Calculated properties

At the MACE-MPA-0 (machine-learned potential) level, Ag<sub>3</sub>AuNi<sub>2</sub> in P4/mmm shows an elastic tensor component C<sub>44</sub> of 49.81 GPa, a Poisson's ratio from the Hill-averaged bulk and shear moduli of 0.351, a longitudinal wave speed c<sub>L</sub> in a polycrystal of 3.764 km/s, a shear sound speed (polycrystalline) of 1.805 km/s and an elastic Debye temperature θ<sub>D</sub> of 241.6 K.